Simulation summary

## V_O defect in the interface region of a-Al2O3 on a-InGaZnO4, 1.6 Å from interface 2 in a-InGaZnO4, coordinated by 2 In and 2 Zn
TASK results
remark: one site in one model; a metastable level in HSE06; the glass itself may hold the carrier; includes a wider rearrangement of the stack; the same calculation in HSE06 missed its lab check
+1/0 trap level above the valence band edge of amorphous InGaZnO4: 1.66 eV

## N on O's site with added F near the interface of amorphous SiO2 on amorphous InGaZnO4 (model 2), 6.4 Å into the amorphous InGaZnO4 from interface 1
HSE06 results
remark: one site in one model; a nearby site is lower; a lower state of another sort isn't counted; includes a wider rearrangement of the stack; an unsure charge correction; this method missed its lab check
+4/+3 trap level above the valence band edge of amorphous InGaZnO4: 1.22 eV

## V_O defect in the interface region of a-HfO2 on a-InGaZnO4, site in the amorphous HfO2 film, 0.0 Å off interface 1, bonds to 2 hafnium, 1 indium and 1 zinc
HSE06 results
remark: one site in one model; one charge is only metastable; includes a wider rearrangement of the stack; not converged with the cell's size; this method missed its lab check
+1/0 trap level above the valence band edge of amorphous InGaZnO4: 2.69 eV
depth of the (+1/0) defect level below the conduction band edge of amorphous InGaZnO4: -0.06 eV
+1/0 trap level above the valence band edge of amorphous HfO2: 2.42 eV
depth of the (+1/0) defect level below the conduction band edge of amorphous HfO2: 3.13 eV